Task: estimate the DFT (r2SCAN) result for the Ta_i defect in MgZn3Se4 [P-43m, cubic] (an ordered alloy).
Answer: nearest-neighbour Ta–Se distance, charge state +5 2.40 Å, nearest-neighbour Ta–Se distance, charge state +4 2.46 Å, nearest-neighbour Ta–Se distance, charge state +3 2.67 Å, nearest-neighbour Ta–Zn distance, charge state +2 2.74 Å, nearest-neighbour Ta–Zn distance, charge state +1 2.51 Å and nearest-neighbour Ta–Se distance, charge state -1 2.59 Å